Cr2AlC MAX phase (space group P63/mmc) by LDA => density of states within about 0.2 eV of the Fermi level 0.817 states/eV per atom
CuAl3 (space group C2/m) by r2SCAN => density of states within about 0.2 eV of the Fermi level 0.332 states/eV per atom
θ-Ni2Si by PW91 => density of states within about 0.2 eV of the Fermi level 0.547 states/eV per atom
Mg2Cd (space group Fm-3m), constrained to the Mg2Sn lattice by r2SCAN => density of states within about 0.2 eV of the Fermi level 0.479 states/eV per atom, mean Fermi velocity 9.701 10⁵ m/s
BaPd2P2 (space group P4/mmm) by PBEsol (remark: doubtful) => density of states within about 0.2 eV of the Fermi level 0.374 states/eV per atom
TiMoAlC (space group P-3m1), at 6 gigapascals by r2SCAN => density of states within about 0.2 eV of the Fermi level 0.288 states/eV per atom
ordered PtGe0.5Si0.5 (space group Pmc21), uniaxially strained by -4.5% along [010], zero transverse strain by PBE => density of states within about 0.2 eV of the Fermi level 0.231 states/eV per atom, energy relative to the unstrained cell 26.28 meV/atom, uniaxial stress, positive in tension -12.03 GPa
CuAlO2 (space group I-42d) by PBE+D3(BJ) (remark: doubtful) => density of states within about 0.2 eV of the Fermi level 0.096 states/eV per atom
Na5NF2 (space group P4/mmm), at 12 GPa by PBE+D3(BJ) (remark: doubtful) => density of states within about 0.2 eV of the Fermi level 0.051 states/eV per atom
Pt6PbSb (space group P4/mmm), -1.5% [110] uniaxial strain by RPBE (remark: doubtful) => density of states within about 0.2 eV of the Fermi level 0.555 states/eV per atom
CrNiSe2 (space group P-3m1), +1.6% [1-100] uniaxial strain by PBE => density of states within about 0.2 eV of the Fermi level 0.611 states/eV per atom, spin polarisation near the Fermi level 53.93 %, largest spin moment on one atom 2.776 μB
Sr4Bi2PN (space group Amm2) by LDA (remark: doubtful) => density of states within about 0.2 eV of the Fermi level 0.309 states/eV per atom
KEuHfWO6 (space group F-43m), at 6 gigapascals by TPSS (remark: doubtful) => density of states within about 0.2 eV of the Fermi level 0.302 states/eV per atom, spin polarisation near the Fermi level 31.69 %
WTiSSe3 (space group P3m1) by rev-vdW-DF2 => density of states within about 0.2 eV of the Fermi level 0.336 states/eV per atom
bunsenite (NiO), +2.4% equibiaxial strain in (001), other strain components zero by PBE (remark: not the ground state; doubtful) => density of states within about 0.2 eV of the Fermi level 1.023 states/eV per atom, mean Fermi velocity 3.900 10⁵ m/s, largest spin moment on one atom 0.001 μB, energy relative to the unstrained cell 57.76 meV/atom, mean in-plane stress, positive in tension 13.90 GPa, spin polarisation near the Fermi level 8.54 %; vs lab value: unstrained NiO (Fm-3m): ordered moment = 1.8 μB (for Ni, neutron diffraction)
Hg2PBr (space group R3m), (0001)-plane biaxial strain: -1.5% by LDA => density of states within about 0.2 eV of the Fermi level 0.123 states/eV per atom, energy relative to the unstrained cell 4.840 meV/atom, mean in-plane stress, positive in tension -1.843 GPa